DFT results

Pm$\bar{3}$m ScAl$_{3}$ (100)/Fddd Sc$_{2}$Se$_{3}$ (111) interface; r²SCAN+rVV10 with HSE06 band edges (remark: this method failed a lab check: a barrier's change between two metals on one substrate); Schottky barrier to the conduction band: 0.18 eV; Schottky barrier to the valence band: 1.07 eV
P$\bar{3}$m1 Sb$_{2}$Te (0001)/F$\bar{4}$3m ZnTe (111)B interface; r²SCAN+rVV10 with HSE06 band edges (remark: this method failed a lab check: a barrier's change between two metals on one substrate); Schottky barrier to the conduction band: 1.30 eV; Schottky barrier to the valence band: 0.73 eV
MgIr2 on GaN(10-10); r²SCAN with HSE06 band edges (remark: this method failed its lab check); Schottky barrier to the conduction band: 1.50 eV; Schottky barrier to the valence band: 1.65 eV
O substituting for As at the Ag(110)/GaAs(110) interface, sheet concentration of 2.2×10¹⁴ atoms/cm²; HSE (remark: an idealized interface; the same calculation in r2SCAN failed its lab check on Si and Ge); electron barrier height: 0.72 eV; φ$_{B}$,p: 0.63 eV
Sc$_{5}$Si$_{3}$/CdTe (001) interface; r²SCAN with HSE06 band edges (remark: this method failed its lab check); Schottky barrier to the conduction band: 0.49 eV; Schottky barrier to the valence band: 0.75 eV
Pm$\bar{3}$m PdCu$_{3}$ (110)/Ia$\bar{3}$ In$_{2}$O$_{3}$ (110) interface; r²SCAN+rVV10 with HSE06 band edges (remark: this method failed a lab check: a barrier's change between two metals on one substrate); Schottky barrier to the conduction band: 0.00 eV; Schottky barrier to the valence band: 2.60 eV
monolayer ZrS2 on NiSi2(110); r²SCAN+rVV10 with HSE06 band edges (remark: this method failed a lab check: a barrier's change between two contacts, against spectra); Schottky barrier to the conduction band: 0.336 eV; Schottky barrier to the valence band: 1.65 eV
IrTe$_{2}$/3C-SiC (001) interface; r²SCAN with HSE06 band edges (remark: this method failed its lab check); Schottky barrier to the conduction band: -0.01 eV; Schottky barrier to the valence band: 2.23 eV
S_Si substitutional impurity at the CoSi$_{2}$(001)∥Si(001) interface, sevenfold-coordinated variant, sheet concentration of 1.69×10¹⁴ atoms/cm²; HSE (remark: another sort of site lies lower; a lone dopant may differ; an idealized interface; the same calculation in r2SCAN failed its lab check); electron barrier height: 0.50 eV; φ$_{B}$,p: 0.65 eV
Ru$_{2}$Si/Si (110) interface, with segregated In; r²SCAN with HSE06 band edges (remark: this method failed its lab check); Schottky barrier to the conduction band: 0.55 eV; Schottky barrier to the valence band: 0.57 eV
Fm$\bar{3}$m ScAs (100)/F$\bar{4}$3m TmNiSb (100) interface; r²SCAN+rVV10 with HSE06 band edges (remark: this method failed a lab check: a barrier's change between two metals on one substrate; 4f levels left out); Schottky barrier to the conduction band: 0.31 eV; Schottky barrier to the valence band: 0.08 eV
Co (0001) on ZnO (11$\bar{2}$0); r²SCAN+rVV10 with HSE06 band edges; Schottky barrier to the conduction band: 0.07 eV